Si5C in P-4m2, tetragonal, Ge_C, 1/8 substitution
functional: PET-MAD-S 1.6 (machine-learned potential)
substitution energy: -0.27 eV